Simulation summary

Crystal & Symmetry & Functional & Volumetric mass density [g/cm3] & Formation energy with respect to competing phases [meV per atom] & Energy of cohesion [eV per atom] & measured \\
\hline
TlInSe2 & R-3m & r2SCAN+rVV10 & 7.42 & 16 & 3.25 & TlInSe2 (tetragonal, I4/mcm): density = 7.18 g/cm³ (single crystal, 293 K) \\